Within PBEsol, Ga3PAsSb (space group #156) (remark: doubtful) is found to have a near-Fermi-level density of states (DOS, window half-width ≈ 0.2 eV) of 0.031 states/eV per atom. Within PBEsol, Sn2TaS6 (space group #164) is found to have a near-Fermi-level density of states (DOS, window half-width ≈ 0.2 eV) of 0.228 states/eV per atom. Within PBE, CoFeB2 (space group #31) (-1.5% (010) biaxial strain, out-of-plane dimension fixed) is found to have a near-Fermi-level density of states (DOS, window half-width ≈ 0.2 eV) of 0.583 states/eV per atom, an electron spin polarization in an energy window around EF of -65.50 %, a max. atomic spin moment ms of 1.205 μ_B, an energy relative to the unstrained structure of 7.823 meV atom⁻¹ and a mean in-plane normal stress in the tension-positive convention of -11.02 GPa. ordered Ge0.5Sn0.5TaC (space group #156) was studied in LDA, where its near-Fermi-level density of states (DOS, window half-width ≈ 0.2 eV) equals 0.548 states/eV per atom. Within LDA, Pt (space group Fm-3m) is found to have a near-Fermi-level density of states (DOS, window half-width ≈ 0.2 eV) of 1.726 states/eV per atom, a mean carrier speed at the Fermi energy of 4.468 10⁵ m/s, a Voigt–Reuss–Hill shear modulus of 66.36 GPa, an E_VRH of 185.9 GPa, a single-crystal elastic constant C11 of 373.9 GPa and a single-crystal elastic constant C12 of 280.8 GPa. Experimentally, Pt (Fm-3m) has a shear modulus of 61 GPa (fcc, commercial purity), a Young's modulus of 173 GPa (fcc), a C11 of 347 GPa (fcc) and a C12 of 250.7 GPa (single crystal, 300 K). Within SCAN, V3Mn3Sn2 (space group P-6m2) (remark: doubtful) is found to have a near-Fermi-level density of states (DOS, window half-width ≈ 0.2 eV) of 0.787 states/eV per atom, an electron spin polarization in an energy window around EF of -15.45 % and a max. atomic spin moment ms of 2.029 μ_B. PdIr (space group R-3m) (-2.4% biaxial strain in the (0001) plane) was studied in PBE, where its near-Fermi-level density of states (DOS, window half-width ≈ 0.2 eV) equals 1.335 states/eV per atom, its mean carrier speed at the Fermi energy equals 3.811 10⁵ m/s, its energy relative to the unstrained structure equals 30.78 meV atom⁻¹ and its mean in-plane normal stress in the tension-positive convention equals -14.40 GPa. Within PBEsol, an isolated sheet of SnW2S5Se is found to have a near-Fermi-level density of states (DOS, window half-width ≈ 0.2 eV) of 0.230 states/eV per atom.